First-principles data

VTe (Cmcm) was studied in DFT-HSE06, where its largest atomic spin magnetic moment equals 2.432 Bohr magnetons.
Au$_{2}$Co$_{2}$TeO$_{6}$ (C2/m) was studied in LDA+U, where its largest atomic spin magnetic moment equals 2.616 Bohr magnetons.
MgMn2Cl6 (C2/m) was studied in MS-B86bl (remark: not the ground state), where its largest atomic spin magnetic moment equals 4.533 Bohr magnetons.
Within MVS, C$_{10}$H$_{24}$Cu$_{2}$N$_{4}$O$_{8}$ (P-1) (remark: not the ground state) is found to have a largest atomic spin magnetic moment of 0.001 Bohr magnetons.
MgVO$_{3}$ (Cmcm) (+1.6% (100) biaxial strain) was studied in CAM-B3LYP, where its largest atomic spin magnetic moment equals 1.009 Bohr magnetons.
CrMn$_{2}$I$_{6}$ (C2/m) was studied in r²SCAN+rVV10, where its largest atomic spin magnetic moment equals 4.480 Bohr magnetons.
AgCuFe$_{2}$O$_{4}$ (P-6m2) was studied in LDA+U, where its largest atomic spin magnetic moment equals 4.118 Bohr magnetons.
Ni$_{3}$As$_{2}$O$_{8}$ (P-1) was studied in r²SCAN+rVV10, where its largest atomic spin magnetic moment equals 1.705 Bohr magnetons.
Within r²SCAN+SOC, CoSn (Pm-3m) (constrained to the CoAl lattice) (remark: doubtful) is found to have a largest atomic spin magnetic moment of 0.314 Bohr magnetons.
TiTa$_{4}$Fe$_{5}$ (P4/mmm) (-1.2% (001) biaxial strain) was studied in DFT-PBEsol, where its largest atomic spin magnetic moment equals 1.062 Bohr magnetons and its avg. in-plane stress (+ = tension) equals -4.057 GPa.
Cu$_{2}$CrSiSe$_{4}$ (Pmn2$_{1}$) (+3.6% (100) biaxial strain) was studied in DFT-HSE06, where its largest atomic spin magnetic moment equals 3.698 Bohr magnetons.
Within DFT-r2SCAN, Mn2Cr3AlS8 (R-3m) is found to have a largest atomic spin magnetic moment of 4.270 Bohr magnetons.
Within HISS, FeV2TeO5 (Cm) is found to have a largest atomic spin magnetic moment of 2.942 Bohr magnetons.
Cr$_{2}$WCo$_{5}$ (Cmmm) was studied in DFT-PBEsol (remark: doubtful: two programs disagree under PBEsol), where its largest atomic spin magnetic moment equals 0.214 Bohr magnetons.
Ba$_{2}$CePuO$_{6}$ (Fm-3m) was studied in PBEsol+SOC, where its largest atomic spin magnetic moment equals 3.558 Bohr magnetons and its highest atom-resolved orbital moment m$_{L}$ in absolute value equals 1.688 Bohr magnetons.
Within DFT-HSE06, ordered Ba$_{0.5}$Ca$_{0.5}$CoO$_{4}$ (C2) (constrained to the BaCaIr$_{2}$O$_{8}$ lattice) is found to have a largest atomic spin magnetic moment of 1.526 Bohr magnetons.